Crystal & System & Theory & Remark & E$_B$(In 3d5/2) − E$_B$(substrate In 3d5/2) [eV] & In 3d5/2 initial-state shift vs. the substrate line [eV] & In 3d5/2 core-level shift from the substrate line (final-state part only) [eV] \\
\hline
bare bixbyite In2O3(111) & surface In atom (bonded to 5 O, and to I of the adsorbate; 0.8 Å below the adsorbate-free surface's top heavy atom) beside reacted SiH2I2 (split into H2ISi (on O) and I (on In)), coverage 0.56 per nm² & r2SCAN ΔSCF on r2SCAN+rVV10 geometries & its lab check passed, but had no case like this; other products may be lower & -0.15 & -0.17 & 0.02 \\